First-principles data

DFT (PBE) predicts that GaInS3 (C2/m, #12) (+1% (100) biaxial strain) (remark: doubtful) has a directionally averaged hole effective mass (harmonic mean) of 1.184 m₀.
DFT (PBE) gives CGeMn3 (Pm-3m, #221) a magnetic moment of 0.58 μB per atom.
DFT (PBE) gives lanthanum yttrium oxide (P3m1, #156) (+4.5% biaxial (10-10) strain at constant perpendicular cell length) a theoretical minimum direct band gap of 4.071 eV.
DFT (PBEsol) predicts that As2Ga2InSb (P3m1, #156) (+1.5% (0001) biaxial strain) has a theoretical E_gap of 0.00 eV.
DFT (PBE) predicts that C2FeLiO6 (R32, #155) (-1.5% [0001] uniaxial strain) has a volume of 9.9 Å³/atom.
DFT (PBEsol) predicts that AgAl3 (Pm-3m, #221) has a N(E) within ~0.2 eV of EF of 0.344 states/eV per atom, a ⟨vF⟩ of 12.89 10⁵ m/s, an isotropic shear modulus μ (Hill approximation) of 23.34 GPa, an isotropic Young's modulus in the Voigt–Reuss–Hill (VRH) scheme of 64.53 GPa, an elastic stiffness coefficient c11 of 152.3 GPa and an elastic stiffness coefficient c12 of 61.03 GPa.
In the lab, ZnS (F-43m) shows a bulk modulus of 77.6 GPa (zincblende). DFT (PBE) gives zinc-blende ZnS a compression modulus of 70 GPa.
rSCAN gives CoFeNiPt (Pmmm, #47) (remark: doubtful) a ⟨vF⟩ of 4.526 10⁵ m/s.